DFT results

When the (10-10) face of PbSe (lead selenide) (space group P63/mmc, #194) (film thickness 10.9 Å) is calculated with DFT (r2SCAN), the electron affinity is 4.2 eV. When PbSe (Fm-3m) is measured, the electron affinity is 4.2 eV.
We ran MACE-MPA-0 (machine-learned potential) on Y2Co2Ga (space group C2/c, #15) and found that its volume is 18 Å³/atom.
When the point defect V_Si (q = 0) (site 2 of 3) in Y2Ir3AuSi4 (space group C222, #21) (40-atom supercell) is calculated with DFT-PBEsol, the mean outward shift of the defect site's first shell of neighbours is -0.094 Å and the largest shift of a host atom is 0.095 Å.
We ran MS0 on the (010) surface of NbW2Mo (space group Immm) (6.7 Å film) (remark: doubtful: it includes the strain energy of another functional's geometry) and found that its surface energy is 3.3 J/m2.
When the point defect Ta_Co in B2 CoGa (sublattice concentration 1/16) is calculated with optPBE-vdW (remark: doubtful: it includes the strain energy of another functional's geometry), the substitution energy is 1.5 eV.
When Pd2Au6Al (space group C2/m) is calculated with hybrid DFT (HSE06), the density of states within about 0.2 eV of the Fermi level is 0.245 states/eV per atom.
We ran DFT-PBEsol on the (0 1 0) face of Sr2IrGa2 (space group C2/m, #12) (film thickness 6.5 Å) and found that its mean distance to the nearest neighbour is 2.679 Å, its distance between the film's outermost nuclei is 5.138 Å and its shortest distance between two atoms is 2.417 Å.
When SrMnNiGe2 (space group I-4m2, #119) is calculated with DFT (r2SCAN) (remark: without LO-TO splitting), the top optical phonon is 270 cm-1.
When the (11-20) face of RbTlS (space group P3m1, #156) (film thickness 10.7 Å) is calculated with hybrid DFT (HSE06), the mean distance to the nearest neighbour is 2.889 Å, the distance between the film's outermost nuclei is 9.210 Å and the shortest distance between two atoms is 2.642 Å.
We ran hybrid DFT (HSE06) on LiAg3Cl4 (space group I-42m) and found that its mean electron mass is 0.40 m_e.
When Mn4Ru8SbAs3 (space group Pm-3m) is calculated with DFT-PBEsol, the energy of formation is -0.1 eV/atom.
We ran r2SCAN-L on Se substituting for C in V2GaC (space group P63/mmc) (1 in 8) and found that its density of states within about 0.4 eV of the Fermi level is 0.682 states/eV per atom.
We ran DFT-PBEsol on Y3PTe2 (space group P-3m1, #164) and found that its density of states within about 0.2 eV of the Fermi level is 0.452 states/eV per atom, its shear modulus (Hill average) is 40.62 GPa, its Young's modulus (Hill average) is 103.0 GPa, its elastic constant C11 is 127.4 GPa, its elastic constant C12 is 35.92 GPa and its elastic constant C13 is 58.75 GPa.
When CoAsP (space group P21/c) is calculated with WC, the hole mass (harmonic mean over directions) is 0.468 m_e.
We ran rev-vdW-DF2 on the point defect Cl_Te in Ga2TeSe (space group P-6m2, #187) (sublattice concentration 1/8) and found that its theoretical gap between filled and empty levels is 0.000 eV.
When the point defect Zn_Al (next to 4 Rh and 4 Ru) in Ru3RhAl4 (space group P4/mmm, #123) (sublattice concentration 1/16) is calculated with r2SCAN+SOC, the density of states within about 0.4 eV of the Fermi level is 0.580 states/eV per atom.